Calculated properties

compound  symmetry  system  functional  remark  result
alpha-quartz SiO2  P3221, No. 154  Ge–Ga complex (Ge_Si–Ga_Si), charge +1, spin 1, about C1 symmetry, nucleus: Si with 4 O at 1.58 to 1.70 Å, 3.57 Å from the atom with the most spin  DD-PBE0 on HSE06 geometries  -  Voronoi spin population of the atom -0.014 electrons
freestanding HfO2 membrane with (010) faces and 6 cation layers, derived from the antipolar orthorhombic Pbca polymorph  -  Miller indices referred to a 10.0 × 5.2 × 5.0 Å cell, NH substituted for O, 2 per 50 Å² surface cell on each side  r2SCAN+rVV10  the same calculation in HSE06 missed its lab check; sensitive to the arrangement of H; the k-mesh can miss a band edge  average bulk-referenced IP of the two surfaces 7.95 eV